Q: What does AM05 give for Cu2Pt3 in P-3m1?
A: The formation energy is 0.18 eV per atom.

Q: What does HSE06 give for tetragonal CuAuZnGeSe4 in I-4?
A: The volume is 23.4 Å³ per atom.

Q: What does GGA-PBEsol give for orthorhombic Sr3SnSe4 in Cmmm?
A: The volume is 29.2 Å³ per atom.

Q: What does HSE06 give for Cu2TlBSe4 in I-4?
A: The calculated band gap is 1.02 eV.

Task: estimate the GGA-PBEsol result for orthorhombic Ba2Tl2O5 in Ima2.
Answer: lowest optical phonon at the zone centre (negative if imaginary) -191.2 cm⁻¹

Q: What does GGA-PBEsol give for tetragonal NaZnAsO4 in I-4 (+1% uniaxial strain along [100])?
A: The lowest optical phonon at the zone centre (negative if imaginary) is 108.1 cm⁻¹, the mean electronic relative permittivity is 2.959 and the long-wavelength refractive index (mean over directions) is 1.720.

Task: estimate the r²SCAN+rVV10 result for orthorhombic ZnNi2V2O8 in Cmce (remark: doubtful).
Answer: electron effective mass 4.91 electron masses

Q: What does HSE06 give for monoclinic Ta2Nb2CN in Pm?
A: The calculated band gap is 0.00 eV.

Q: What does HSE06 give for hexagonal Zr3PdAl3Si2 in P-62m?
A: The calculated band gap is 0.00 eV.

Task: estimate the PBEsol+SOC result for hexagonal SrPd2Al3 in P6/mmm.
Answer: density of states within about 0.2 eV of the Fermi level 0.603 states/eV per atom

Task: estimate the DD-PBE0 result for trigonal LaTiTaO6 in P-31c (+0.5% biaxial strain in the (0001) plane).
Answer: calculated band gap 5.70 eV

Q: What does r²SCAN+D3(BJ) give for tetragonal Ta2Se in P4/nmm (+3% biaxial strain in the (001) plane)?
A: The lowest optical phonon at the zone centre (negative if imaginary) is 44.21 cm⁻¹.